{"compound": "LiCuAl2Se4", "space_group": "I-4", "method": "HSE06", "cell parameter a [Å]": 5.724, "lattice parameter c [Å]": 10.96, "crystallographic density Dx [g/cm3]": 4.071, "⟨dNN⟩ [Å]": 2.421}
{"compound": "AgTlSe", "space_group": "Pnma", "system": "-2.4% biaxial strain in the (010) plane", "method": "r2SCAN", "strain-induced change in total energy [meV atom⁻¹]": 4.158, "average in-plane stress (σxx + σyy)/2 (tensile > 0) [GPa]": -1.148}
{"compound": "ordered Ta0.25Nb0.75N", "space_group": "Cmm2", "method": "r2SCAN", "cell parameter a [Å]": 5.758, "length of lattice vector b [Å]": 5.898, "lattice parameter c [Å]": 5.107, "crystallographic density Dx [g/cm3]": 9.875, "⟨dNN⟩ [Å]": 2.221}
{"compound": "ZnSnS3", "space_group": "R-3", "method": "HSE06+D3(BJ)", "theoretical minimum direct band gap [eV]": 2.353}
{"compound": "Cd2MgHg2ZnS6", "space_group": "Cm", "method": "PBEsol", "lowest q = 0 optical phonon frequency ν_opt (minus sign if imaginary) [cm-1]": 25.81}
{"compound": "ordered InAs0.75P0.25", "space_group": "Cm", "method": "r2SCAN", "remark": "without LO-TO splitting", "maximum zone-center phonon frequency (no LO-TO splitting) [cm-1]": 302}
{"compound": "Cd8S6TeSe", "space_group": "Pm", "method": "MACE-MPA-0 (machine-learned potential)", "E_form [eV atom⁻¹]": -0.62}
{"compound": "GeSi3", "space_group": "P-4m2", "system": "at 2 GPa", "method": "r2SCAN", "lowest q = 0 optical phonon frequency ν_opt (minus sign if imaginary) [cm-1]": 125.5, "average lattice thermal conductivity at 300 K [W/m·K]": 92.05, "phonon thermal conductivity perpendicular to the c-axis at 300 K [W/m·K]": 97.73, "lattice thermal conductivity (κxx + κyy + κzz)/3 at 300 K with one isotope per element [W/m·K]": 103.1, "measured": "Si0.75Ge0.25 (alloy, amorphous): thermal conductivity = 0.76 W/(m K) (298 K, sputtered film, out-of-plane), thermal conductivity = 0.76 W/(m K) (298 K, cross-plane, sputtered film)"}
{"compound": "Ti2VAu", "space_group": "P4/mmm", "method": "r2SCAN", "room-temperature resistivity [micro-ohm cm]": 28.6}
{"compound": "Nb4PdAg", "space_group": "Cmmm", "system": "on the lattice of Zr4PdAg", "method": "HSE06", "electronic density of states near the Fermi level (within about 0.2 eV) [states/eV per atom]": 1.257}
{"compound": "Ag2CuSnS4", "space_group": "I-4", "method": "SevenNet-l3i5 (machine-learned potential)", "average volume per atom [Å^3/atom]": 23.1}
{"compound": "VRhGe", "space_group": "F-43m", "method": "PET-OMat-S (machine-learned potential)", "average volume per atom [Å^3/atom]": 16.2}